## a free-standing (010) film of 6 cation layers cut from polar orthorhombic (Pca21) Hf0.5Zr0.5O2, polar axis c, Hf and Zr in alternate planes, in-plane lattice relaxed, with areas as cut, bare
r2SCAN+rVV10 results
remark: not checked against measurements
ECoN in cation layer 1 from the surface (mean of both sides): 5.4
ECoN in cation layer 2 from the surface (mean of both sides): 6.8
ECoN in cation layer 3 from the surface (mean of both sides): 6.9

## a free-standing (110) film of 8 cation layers cut from polar orthorhombic (Pmn21) HfO2, indexed on a 3.4 × 5.1 × 3.8 Å cell, bare
r2SCAN+rVV10 results
remark: not checked against measurements
ECoN in cation layer 1 from the surface (mean of both sides): 5.65
ECoN in cation layer 2 from the surface (mean of both sides): 6.7
ECoN in cation layer 3 from the surface (mean of both sides): 6.7
ECoN in cation layer 4 from the surface (mean of both sides): 6.7

## a free-standing (010) film of 6 cation layers cut from polar orthorhombic (Pca21) ZrO2, polar axis c, with 1 × (O replaced by 2 Cl) on each face per 27 Å² cell
r2SCAN+rVV10 results
remark: not checked against measurements
ECoN in cation layer 1 from the surface (mean of both sides): 6.25
ECoN in cation layer 2 from the surface (mean of both sides): 6.8
ECoN in cation layer 3 from the surface (mean of both sides): 6.8